a-InGaZnO4 obtained at a quenching rate of 270 K ps⁻¹, O atom (bonded to 3 Ga and 1 Zn; to 3 Ga without the defect; 2.63 Å from the defect) at interstitial H (charge -1; as H on metal; nearest metals Ga at 1.7 Å, In at 2.3 Å, Ga at 2.5 Å, Ga at 2.6 Å and Zn at 3.1 Å) by HSE06 on r2SCAN geometries (remark: such values missed their lab check; a learned potential made the glass; usually not the lowest form at this charge) => ¹⁷O quadrupole coupling constant (C_Q) 4.65 MHz
amorphous oxide with a metal composition of In:Ga:Zn = 1:1:4, O atom (bonded to 1 Ga and 3 Zn; 3.46 Å from the defect) at an O vacancy holding one H (charge -1; as H on metal; the missing O was bonded to 4 Zn; nearest metals Zn at 1.5 Å, Zn at 1.7 Å, In at 2.1 Å, Zn at 2.7 Å and Zn at 3.3 Å) by r²SCAN (remark: such values missed their lab check; a learned potential made the glass; it may ionize in a larger cell; metals trap two of the electrons, and in HSE06 such forms are almost never as stable as charge +1) => ¹⁷O quadrupole coupling constant (C_Q) 2.21 MHz, asymmetry η_Q of the quadrupole coupling tensor 0.62
amorphous oxide with a metal composition of In:Ga:Zn = 2:2:1, O atom (bonded to 2 In, 1 Ga and 1 Zn; 3.21 Å from the defect) at interstitial H (charge -1; as H on metal; nearest metals Zn at 1.8 Å, In at 1.8 Å, Ga at 2.5 Å, Ga at 3.1 Å and In at 3.2 Å) by LAK on r2SCAN geometries (remark: such values missed their lab check; a learned potential made the glass; usually not the lowest form at this charge; the sign means little, as η is near 1) => ¹⁷O quadrupole coupling constant (C_Q) -1.88 MHz
amorphous oxide with a metal composition of In:Ga:Zn = 1:2:1, O atom (bonded to 1 In and 2 Ga; 2.42 Å from the defect) at interstitial H (charge -1; as H on metal; nearest metals Zn at 1.6 Å, In at 2.2 Å, Ga at 2.2 Å, Ga at 3.3 Å and Zn at 3.6 Å) by LAK on r2SCAN geometries (remark: such values missed their lab check; a learned potential made the glass; usually not the lowest form at this charge; includes a lasting rearrangement of the glass) => ¹⁷O quadrupole coupling constant (C_Q) 4.13 MHz